- GaF3(01-12) at its fivefold site, reaction Ga(tfac)* + F* + Htfac(g) → Ga(tfac)2* + HF(g) (tfac = trifluoroacetylacetonate) at a top Ga atom (originally bonded to 5 F), 2.01 nm² cell: ωB97M-V//r2SCAN+rVV10 (remark: not checked against measurements; a state may be metastable) ΔE$_{rxn}$ for the ligand-uptake step 0.41 eV
- (10$\bar{1}$0)-oriented LaCl$_{3}$ surface, reaction La* + Cl* + CF3COOH(g) → La(CF3COO)* + HCl(g) at a top La atom (originally bonded to 8 Cl), 1.96 nm² cell: ωB97M-V//r2SCAN+rVV10 (remark: not checked against measurements) ΔE$_{rxn}$ for the ligand-uptake step -0.39 eV
- surface-fluorinated rutile-type SnO$_{2}$(110) with an areal F density of 9.3 nm⁻², reaction Sn* + CO(g) → Sn(CO)* at a top Sn atom (originally bonded to 5 O and 1 F), 1.29 nm² cell: RPBE//r2SCAN+rVV10 (remark: not checked against measurements; a state may be metastable; sensitive to the slab's thickness) ΔE$_{rxn}$ for the ligand-uptake step 1.80 eV
- β-phase ZrF$_{4}$(100) with a single added ZrF$_{4}$ unit, reaction Zr* + F* + NH3(g) → Zr(NH2)* + HF(g) at the added Zr atom (originally bonded to 6 F), 1.54 nm² cell: HSE06-D3(BJ)//r2SCAN+rVV10 (remark: not checked against measurements) ΔE$_{rxn}$ for the ligand-uptake step 0.64 eV
- beta-ZrF$_{4}$ ($\bar{1}$11), reaction Zr(OCH3)3* + F* + Si(CH3)3(OCH3)(g) → Zr(OCH3)4* + SiF(CH3)3(g) at a top Zr atom (originally bonded to 6 F), 1.80 nm² cell: HSE06-D3(BJ)//r2SCAN+rVV10 (remark: not checked against measurements; a state may be metastable) ΔE$_{rxn}$ for the ligand-uptake step -0.05 eV
- fluorinated monoclinic HfO2(-111), with 18.3 F per nm², reaction Hf(hfac)* + F* + Hhfac(g) → Hf(hfac)2* + HF(g) at a top Hf atom (originally bonded to 6 F; already out on the surface, 6.3 Å from its lattice site), in a rebuilt form of the surface, 1.31 nm² cell: HSE06-D3(BJ)//r2SCAN+rVV10 (remark: not checked against measurements; crowded by its periodic images; the surface has many rebuilt forms, and lower ones may exist; the surface is metastable, as it has a lower form) ΔE$_{rxn}$ for the ligand-uptake step -0.94 eV
- five-coordinate site of ScF$_{3}$(100), reaction Sc(OH)* + F* + H2O(g) → Sc(OH)2* + HF(g) at a top Sc atom (originally bonded to 5 F), 1.62 nm² cell: ωB97M-V//r2SCAN+rVV10 (remark: not checked against measurements; includes a rearrangement of the surface) ΔE$_{rxn}$ for the ligand-uptake step 0.52 eV
- (100)-oriented HfF$_{4}$ surface, reaction Hf* + en(g) → Hf(en)* (en = ethylenediamine) at a top Hf atom (originally bonded to 6 F), 1.52 nm² cell: ωB97M-V//r2SCAN+rVV10 (remark: not checked against measurements) ΔE$_{rxn}$ for the ligand-uptake step -2.98 eV
- fluorinated bixbyite Y$_{2}$O$_{3}$(111), F areal density 3.1 × 10¹⁴ cm⁻², reaction Y(HCOO)* + F* + HCOOH(g) → Y(HCOO)2* + HF(g) at a top Y atom (originally bonded to 3 O and 3 F), 1.94 nm² cell: ωB97M-V//r2SCAN+rVV10 (remark: not checked against measurements; a state may be metastable) ΔE$_{rxn}$ for the ligand-uptake step 0.13 eV
- AgCl(100), reaction Ag* + CO(g) → Ag(CO)* at a top Ag atom (originally bonded to 4 Cl), 1.81 nm² cell: ωB97M-V//r2SCAN+rVV10 (remark: not checked against measurements; the whole slab distorted, so it may not be the real surface) ΔE$_{rxn}$ for the ligand-uptake step -0.30 eV
- (111)-oriented SrF$_{2}$ surface, reaction Sr(C2H5)* + F* + C2H6(g) → Sr(C2H5)2* + HF(g) at a top Sr atom (originally bonded to 7 F), 1.29 nm² cell: rev-vdW-DF2//r2SCAN+rVV10 (remark: not checked against measurements) ΔE$_{rxn}$ for the ligand-uptake step 3.27 eV
- α-AlF$_{3}$(01$\bar{1}$2) with one extra AlF$_{3}$ formula unit, reaction Al* + F* + CH3COOH(g) → Al(CH3COO)* + HF(g) at the added Al atom (originally bonded to 5 F), 1.92 nm² cell: rev-vdW-DF2//r2SCAN+rVV10 (remark: not checked against measurements; a state may be metastable) ΔE$_{rxn}$ for the ligand-uptake step -0.47 eV
- fluorinated anatase TiO2(101), with 10.3 F per nm², reaction Ti(NMe2)* + F* + HNMe2(g) → Ti(NMe2)2* + HF(g) at a top Ti atom (originally bonded to 4 O and 2 F), 1.16 nm² cell: RPBE//r2SCAN+rVV10 (remark: not checked against measurements; a state may be metastable) ΔE$_{rxn}$ for the ligand-uptake step 2.19 eV
- (10$\bar{1}$4)-oriented MnCl$_{2}$ surface, reaction Mn* + dmpe(g) → Mn(dmpe)* (dmpe = 1,2-bis(dimethylphosphino)ethane) at a top Mn atom (originally bonded to 5 Cl), 1.58 nm² cell: HSE06-D3(BJ)//r2SCAN+rVV10 (remark: not checked against measurements) ΔE$_{rxn}$ for the ligand-uptake step -2.21 eV
- (001)-oriented CuCl$_{2}$ surface, reaction Cu(SCH3)* + Cl* + CH3SH(g) → Cu(SCH3)2* + HCl(g) at a top Cu atom (originally bonded to 4 Cl), 1.67 nm² cell: rev-vdW-DF2//r2SCAN+rVV10 (remark: not checked against measurements; a lower magnetic state may exist; its electronic state is in doubt) ΔE$_{rxn}$ for the ligand-uptake step -0.34 eV
- fluorinated alpha-Al$_{2}$O$_{3}$(0001), 10.2 F/nm², reaction Al* + F* + CH4(g) → Al(CH3)* + HF(g) at a top Al atom (originally bonded to 3 F and 3 O), in a rebuilt form of the surface, 1.37 nm² cell: rev-vdW-DF2//r2SCAN+rVV10 (remark: not checked against measurements; a state may be metastable; the surface has many rebuilt forms, and lower ones may exist) ΔE$_{rxn}$ for the ligand-uptake step 1.84 eV
- glassy HfOF$_{2}$, reaction Hf(NMe2)* + F* + Ga(NMe2)3(g) → Hf(NMe2)2* + GaF(NMe2)2(g) at a top Hf atom (originally bonded to 6 F), 1.39 nm² cell: HSE06-D3(BJ)//r2SCAN+rVV10 (remark: not checked against measurements; one site of one small amorphous model) ΔE$_{rxn}$ for the ligand-uptake step -0.09 eV
- α-PdCl2(110), reaction Pd* + Cl* + HNMe2(g) → Pd(NMe2)* + HCl(g) at a top Pd atom (originally bonded to 4 Cl), 1.55 nm² cell: rev-vdW-DF2//r2SCAN+rVV10 (remark: not checked against measurements) ΔE$_{rxn}$ for the ligand-uptake step -0.14 eV
- CaF2(111), reaction Ca(HCOO)* + F* + HCOOH(g) → Ca(HCOO)2* + HF(g) at a top Ca atom (originally bonded to 7 F), 1.52 nm² cell: ωB97M-V//r2SCAN+rVV10 (remark: not checked against measurements) ΔE$_{rxn}$ for the ligand-uptake step 0.09 eV
- GaN(0001) at θ(Cl) = 0.75 ML with respect to top-layer Ga, reaction Ga* + Cl* + CH3OH(g) → Ga(OCH3)* + HCl(g) at a top Ga atom (originally bonded to 3 N and 2 Cl), 1.05 nm² cell: r2SCAN+rVV10 (remark: not checked against measurements; the polar slab has an unscreened field) ΔE$_{rxn}$ for the ligand-uptake step 0.02 eV
- F-terminated β-Ga$_{2}$O$_{3}$(010) (11.6 F/nm²), reaction Ga(CF3COO)2* + F* + CF3COOH(g) → Ga(CF3COO)3* + HF(g) at a top Ga atom (originally bonded to 3 F and 2 O), 1.37 nm² cell: RPBE//r2SCAN+rVV10 (remark: not checked against measurements; a state may be metastable; the surface is metastable, as it has a lower form) ΔE$_{rxn}$ for the ligand-uptake step 1.16 eV